Simulation summary

According to SG4, the (100) tetragonal Rb2AgBiCl6 surface [I4/m] (7.3-Å-thick slab) (remark: doubtful: it includes the strain energy of another functional's geometry) has a surface formation energy of 0.14 J/m^2.

At the PET-OMat-S (machine-learned potential) level, the (100) tetragonal HfRuPtSi2 surface [I-4m2] (5.9-Å-thick slab) shows a surface formation energy of 2.00 J/m^2.

According to PBEsol+DMFT, Rh3S8 [R-3] has a maximum dynamically screened moment of a d shell in the paramagnetic state of 0.125 Bohr magnetons, a largest equal-time local magnetic moment of any d shell of 1.209 Bohr magnetons and a mass enhancement factor of 1.151.

According to PBEsol, monoclinic Mn4BeSn7 [Cm] (dopants close together) has a minimum Be–Be separation of 2.313 Å.

At the PBEsol level, Ba2Hf3O8 [C2/m] shows a GH of 43.01 GPa, a Young's modulus (Voigt–Reuss–Hill average) of 114.6 GPa, a Poisson's ratio (Hill) of 0.332, a longitudinal wave velocity of the polycrystalline aggregate of 4.782 km s⁻¹ and a polycrystalline shear wave velocity of 2.396 km s⁻¹.

At the HSE06 level, the (101) tetragonal Cu2ZnCl4 surface [I-42m] (9.5-Å-thick slab) shows an electron affinity (EA) of 3.26 eV.

At the HSE06 level, a (001) thin film of RuFeIr3 (approximately 10 Å thick, indexed in the ordered unit cell, with Co on the outermost Ir sites) shows a density of states within about 0.2 eV of the Fermi energy of 0.574 states/eV per atom, a spin polarisation near the Fermi level of -23.72 % and a maximum local spin moment of 3.373 Bohr magnetons.

According to SevenNet-l3i5 (machine-learned potential), a neutral Fe vacancy in Ta4FeP [P4/mcc] (24-atom cell, from the pure elements) has a defect formation enthalpy ΔHf of 2.55 eV.